Calculated properties

Q: What does r2SCAN on r2SCAN+rVV10 geometries give for a surface Co atom (bonded to 7 Si, and to Cl of the adsorbate; 0.4 Å below the adsorbate-free surface's top heavy atom) beside intact adsorbed MoOCl4 on clean CoSi<sub>2</sub>(111) surface with Si–Co–Si trilayer termination (coverage 0.91 per nm²) (remark: partly dissociated, with a bond stretched by over 18%; at best metastable, as a reacted form is lower)?
A: The Bader charge of Co (ground state) is -0.74 e and the Bader charge of Co (with the core hole, counting its charge) is -0.50 e.